Computed values

r²SCAN run on Ir (iridium) in Fm-3m, free-standing 0.67 nm thick (111) film, 3-atomic-layer slab, ordered O adsorption on the top side at a coverage of 7.8 × 10¹⁴ atoms/cm² (remark: magnetic here, unlike the bulk, perhaps spuriously; functionals differ widely on its moments) finished: N(EF) per atom of the conductor = 1.29 states/(eV atom)
RPBE//rev-vdW-DF2 run on Al–N(CH3)2 bond cleavage, Al(N(CH3)2)* → Al* + N(CH3)2*, on Al/Rh-terminated RhAl (110) (remark: this method puts whole depositions too far uphill) finished: reaction energy at infinite separation of the adsorbed species = 1.44 eV
r²SCAN run on tin at the (11-21)[1-100] symmetric tilt grain boundary in hcp ruthenium, one Ru atom replaced by solute per 0.84 nm² of GB, 3.2 Å from the boundary plane (remark: this method missed its lab check) finished: impurity segregation energy with respect to the substitutional position in bulk Ru (negative = attractive) = -0.04 eV
r²SCAN run on low-density a-InGaZnO4 (ρ = 4.75 g/cm³), O atom (bonded to 1 In and 2 Ga; 3.86 Å from the defect) at interstitial H (charge -1; as a hydroxyl; nearest metals Ga at 2.4 Å, In at 2.5 Å, Zn at 2.7 Å, In at 2.9 Å and In at 3.0 Å) (remark: such values missed their lab check; a learned potential made the glass; metals trap two of the electrons, and in HSE06 such forms are almost never as stable as charge +1; the sign means little, as η is near 1) finished: ¹⁷O quadrupole coupling constant (C_Q) = 5.26 MHz, electric-field-gradient (EFG) asymmetry η = 0.90
B3LYP-D4/C-PCM run on fifth transition state in the aqueous cleavage of the Si-N bond of Si(NH2)2F-NHSiH3 (a cluster model of silicon nitride) by F⁻, 4 further explicit waters, etchant at 1 mol/L, associative path; at this point: Si-N breaks finished: distance between the central Si and the leaving N = 2.668 Å, imaginary frequency magnitude = 107 1/cm
r²SCAN+rVV10 run on a shorted capacitor of wurtzite Al0.75Y0.25N (0001) between N-ended TaN(111) electrodes, 8 cation planes thick, ordered alloy with zigzag chains of the rarer cation, rock-salt TaN strained to fit the film, abrupt single-domain model (remark: not checked against measurements; the electrode is strained by up to 7.8%; an electrode reconstructed) finished: ratio of the out-of-plane polarization in the middle of the film to that of the bulk = 102 %
rev-vdW-DF2 run on pseudomorphic Co/Fe(110) (remark: the same calculation in r2SCAN+rVV10 missed its lab check on wetting; a layer relaxed to another structure in this method) finished: incremental formation energy per atom of layer 2 vs. unstrained bulk metal = 0.10 eV, incremental formation energy per atom of layer 3 vs. unstrained bulk metal = 0.08 eV
HSE06 run on GeSi3 in P-4m2, Er on Si's site, an ordered alloy, on the 2g site with 2 Si + 2 Ge neighbours at a mean 2.38 Å finished: shortest Er–Ge bond length, q = +1 = 2.69 Å, Er dopant offset from the lattice site at q = +1 = 0.90 Å, shortest Er–Si bond length, q = 0 = 2.64 Å, Er dopant offset from the lattice site at q = 0 = 1.45 Å, shortest Er–Si bond length, q = -1 = 2.80 Å, Er dopant offset from the lattice site at q = -1 = 0.91 Å
PBE0-D3(BJ)//ωB97X-D3(BJ) run on gaseous AsH(SiH3), name: hydrido(silyl)arsenic (remark: not checked against measurements) finished: vertical IP = 9.08 eV, adiabatic ionisation potential (AIP) for forming the rearranged cation = 8.07 eV, vertical EA = 1.54 eV, electron affinity E(optimized neutral) − E(optimized anion) = 1.70 eV, vertical detachment energy of the anion = 1.80 eV
r²SCAN+rVV10 run on polar orthorhombic (Pca21) ZrO2 with Si on 6.25% of the cation sites and uncompensated vacancies on 1.56% of the O sites, stress-free, one quasi-random Zr30Si2O63 cell, single domain, axis 1 the long one and 3 along the polarization as counted from fluorite finished: clamped-ion e33 = 0.55 C/m², e33, ionic part = -2.14 C/m², C33 (clamped-ion) = 435 GPa
optB88-vdW on rev-vdW-DF2 geometries run on bare Ta(110), ordered monolayer of the thiol C12H26S (R-SH → RS* + ½ H2, R = dodecyl), 3.72 molecules per nm², 2 per cell (remark: not checked against measurements) finished: monolayer formation energy per molecule from the uncoated substrate and the vapor (negative values favorable) = -4.02 eV
r²SCAN+rVV10 with HSE06 band edges run on 2H-molybdenum diselenide in P6_3/mmc, interstitial arsenic (As_i), using elemental reference phases for the atomic chemical potentials (remark: a lower state may be missing; not checked against measurements) finished: formation energy with the Fermi level at midgap = 3.71 eV, equilibrium charge state for a mid-gap Fermi level = -1 e